DFT results

intermetallic V9Mn8Fe2 [R-3m] / DFT (r2SCAN) / cell volume per atom: 13 A^3/atom
intermetallic Mo31Rh5Al4 [P4/nmm] / DFT (r2SCAN) / cell volume per atom: 15 A^3/atom
intermetallic Ni2Pd5 [P-3] / DFT (r2SCAN) / cell volume per atom: 14 A^3/atom
Ge2 Li4 Mg1 Se7 [Cc] / r2SCAN+rVV10 / cell volume per atom: 24 A^3/atom